Computed values

Sc2InN3 [C2/c], (010) surface, 9.6 Å film by r2SCAN meta-GGA → electron affinity 3.6 eV